Computed values

bare WC(0001), ending in W, etch step CCl4(g) → CCl3 (on 3 W) + Cl (on 3 W) (CCl4 breaking its C-Cl bond), surface area of 0.88 nm² per cell | RPBE//r2SCAN+rVV10 (remark: not checked against measurements) | adsorption energy before reaction (negative if bound): -0.36 eV | reaction energy (from the separated reactants to the product): -1.95 eV
InGaZnO₄ in a low-density amorphous state at 5.53 g/cm³, In atom (bonded to 5 O; to 6 O without the defect; 2.47 Å from the defect) at an O vacancy (charge +2; the missing O was bonded to 2 In and 1 Ga; nearest metals In at 2.5 Å, Ga at 3.0 Å, In at 3.0 Å, Zn at 3.1 Å and In at 3.3 Å) | HSE06 on r2SCAN geometries (remark: such values missed their lab check, which had only other elements; a learned potential made the glass) | quadrupole coupling C_Q of ¹¹⁵In: 257 MHz